Computed values

InGaAlAs3 (space group Cm)
functional: r2SCAN
mean distance from the As site to its 4 nearest neighbours: 2.520 Å